Co_4/m-ZrO2(-111) (clean surface), lowest form found, unreacted with the surface by r2SCAN+rVV10 (remark: this method missed its lab check; the reference is hcp Co, though this method puts fcc lower) => E/atom above the bulk metal 1.82 eV
Co_n (n = 4) on bare rutile-phase TiO2(110), lowest form found, unreacted with the surface by PBEsol (remark: the same calculation in r2SCAN+rVV10 missed its lab check; depends on the slab's thickness) => E/atom above the bulk metal 1.93 eV, energy released per atom on forming the adsorbed cluster from free gas-phase atoms (positive if exothermic) 3.89 eV
a 5-atom Nb cluster on a free monolayer of MoS2, with one top S in 16 missing, lowest form found, unreacted with the surface by r2SCAN+rVV10 (remark: this method missed its lab check; rests on an intact structure that is metastable against reacting with the surface) => E/atom above the bulk metal 1.89 eV, energy released per atom on forming the adsorbed cluster from free gas-phase atoms (positive if exothermic) 4.87 eV
W_3/m-WO3(001) (clean surface), lowest form found, unreacted with the surface by r2SCAN+rVV10 (remark: this method missed its lab check; may include a change of the surface itself; an atom lies within the surface; rests on an intact structure that is metastable against reacting with the surface) => E/atom above the bulk metal 2.36 eV, energy released per atom on forming the adsorbed cluster from free gas-phase atoms (positive if exothermic) 6.00 eV
monolayer MoTe2 with an adsorbed Co_6 cluster, lowest form found, unreacted with the surface by PBEsol (remark: the same calculation in r2SCAN+rVV10 missed its lab check; an atom lies within the surface; a larger cell may hold a lower, longer shape; rests on an intact structure that is metastable against reacting with the surface) => E/atom above the bulk metal 1.92 eV, energy released per atom on forming the adsorbed cluster from free gas-phase atoms (positive if exothermic) 3.90 eV
Pd_4 on clean Si(100)-p(2×2) with buckled dimers, lowest form found, unreacted with the surface by PBEsol (remark: the same calculation in r2SCAN+rVV10 missed its lab check; rests on an intact structure that is metastable against reacting with the surface; the flat form isn't level) => E/atom above the bulk metal -0.22 eV, energy released per atom on forming the adsorbed cluster from free gas-phase atoms (positive if exothermic) 4.66 eV, fragmentation energy, N → 2 + 2 atoms, both fragments adsorbed 0.32 eV